Cu3Ta7O19 in P6_3/m / r²SCAN / calculated VBM–CBM gap 1.4 eV
Br|Si3|CH3 with 12×10¹² electrons per cm² / LDA (rigid bands) / Stark shift of the band gap 25 meV / capacitive effective thickness 1.48 nm
AcPd2Ga3 in P6/mmm / r²SCAN / volume per atom 19 Å^3/atom
PbZrSi2O8 in I-4 / r²SCAN+rVV10 / density 6.57 g/cm^3 / decomposition energy (negative if stable) 77 meV atom⁻¹ / atomisation energy per atom 6.14 eV/atom
ordered Li2Hg0.25Cd0.75Cl4 in P2/m / r²SCAN+rVV10 / E_f -1.7 eV/atom
SnRu6Mo12Se24 in P-1 / r²SCAN+rVV10 / volume per atom 21 Å^3/atom
A15 Mo3Si, point defect H_i / r²SCAN / H–host binding energy for a single guest atom -1.04 eV / V(host + one H atom) − V(host) 3.5 Å^3 / ΔM_tot of the cell on adding one H atom 0.00 μ_B
(011) α-SrCN2 surface / r²SCAN+rVV10 / surface energy γ 0.5 J/m2